Simulation summary

Crystal & Space group & Case & Functional & Result \\
\hline
thallium(I) oxide (Tl$_2$O) & - & 2D slab & DFT-LDA & IP 4.9 eV \\
rhombohedral MgZnO$_2$(11$\bar{2}$0) & R3m, #160 & 8.0 Å film & DFT-LDA & average nearest-neighbor distance 1.900 angstrom; film thickness measured between the outermost atomic centers 6.397 angstrom; shortest interatomic distance d$_{min}$ 1.832 angstrom \\